DFT results

Crystal, Symmetry, Case, Theory, Remark, Result, experimental value
YSiGe, P6/mmm, 1 + 1 superlattice, DFT-PBEsol, -, volume 19.9 Å³ per atom, -
Mg2SnGeO6, Amm2, 2 + 2 superlattice, DFT-PBEsol, -, conduction-band effective mass 0.26 m₀, -
monoclinic Hf2ZrTiC2Si2, No. 6, (1+1) SL, mBEEF, -, electronic density of states near the Fermi level (within about 0.4 eV) 0.335 states/eV per atom, -
TaNb2Mo3, Cmmm, -, DFT-PBEsol, -, ΔEf -0.15 eV per atom, -
tetragonal Sr2MgZnN, No. 123, -, DFT-HSE06, -, theoretical bandgap 0.00 eV, -
triclinic MnZnMo2O8, No. 2, (2+2) SL, DFT-r2SCAN, -, ΔEf -2.12 eV per atom, -
rhombohedral Zr2Fe3W, No. 166, -, PET-OMat-S (machine-learned potential), -, bulk modulus B 159 GPa, -
BaSrCoGe, Pm, 2 + 2 superlattice, DFT-HSE06, -, electronic density of states near the Fermi level (within about 0.4 eV) 0.812 states/eV per atom, -
orthorhombic Ca2Al4SnGe, No. 65, -, DFT-r2SCAN, -, calculated density 3.765 g/cm³; nearest-neighbor distance averaged over all atoms 3.027 Å; unit-cell parameter a 8.595 Å; c 4.307 Å; mean interatomic distance between aluminum and its 12 nearest neighbouring atoms 3.095 Å, -
orthorhombic Pd3CuAgSb, No. 51, (2+2) SL, DFT-PBEsol, -, volume 15.4 Å³ per atom, -
orthorhombic RuNiPt4, No. 38, -, PBEsol+DMFT, -, maximum long-time d-shell magnetic moment in the paramagnetic phase 0.419 μB; largest instantaneous d-shell magnetic moment 1.643 μB; quasi-particle mass in units of the bare band mass 1.387, -
Ti4CoCuAl4, P4mm, 2 + 2 superlattice, DFT-HSE06, -, theoretical bandgap 0.00 eV, -
monoclinic Y6AsPTe4, No. 11, (2+2) SL, DFT-PBEsol, -, volume 26.3 Å³ per atom, -
orthorhombic copper germanium selenide, No. 44, -, DFT (LDA), -, electronic density of states near the Fermi level (within about 0.4 eV) 0.204 states/eV per atom, -
cubic perovskite yttrium orthoaluminate, No. 221, -, DFT-r2SCAN, -, conduction-band effective mass 0.47 m₀, -
wolframite-type MnMoO4, P2/c, -, AK13, -, net magnetization 0.83 Bohr magnetons per atom, -
monoclinic Ca2MoSeO8, No. 13, (2+2) SL, DFT-HSE06, -, theoretical bandgap 5.19 eV, -
tetragonal ZrRu2Ge2, No. 139, -, DFT-HSE06, -, volume 16.4 Å³ per atom, -
tetragonal CaMnO2, No. 123, (1+1) SL, DFT-HSE06, not the ground state, theoretical bandgap 2.06 eV, -
tetragonal Mn2Rh2Co2AlGa, No. 115, (2+2) SL, DFT-PBEsol, -, net magnetization 1.01 Bohr magnetons per atom, -
monoclinic Co2Ni2In2BiSb, No. 6, (1+1) SL, vdW-DF-C09, -, volume 17.4 Å³ per atom, -
D022 niobium trialuminide, -, -, DFT (LDA), -, theoretical bandgap 0.00 eV, "NbAl3 (tI8 (Al3Ti type), I4/mmm): band gap = 0 eV (a metal, no gap)"
rhombohedral ordered Cd0.5Hg0.5Se, No. 166, -, HSE12s+SOC, -, volume 23.2 Å³ per atom, -
monoclinic Ag2ZnCdInGa, No. 6, (1+1) SL, DFT-HSE06, -, ΔEf 0.02 eV per atom, -